Computed values

| Formula | System | Functional | Remark | Hill bulk modulus [GPa] | Hill shear modulus [GPa] |
|---|---|---|---|---|---|
| Sc/Mo co-substituted Pca2₁ HfO2 (Sc on 6.25% of cation sites, Mo on 3.12% of cation sites) | zero stress, one Hf29Sc2MoO64 special quasirandom structure (SQS) | PBEsol | not checked against measurements | 207 | 108 |